{"formula": "WPd2Ag", "sg": "P4/mmm", "case": "(001) biaxial strain, ε = -0.75%", "xc": "HSE", "remark": "without LO-TO splitting", "top optical phonon [cm-1]": 216}
{"formula": "InAg2Bi", "sg": "Pm", "case": "8 GPa", "xc": "r²SCAN", "remark": "without LO-TO splitting", "top optical phonon [cm-1]": 162}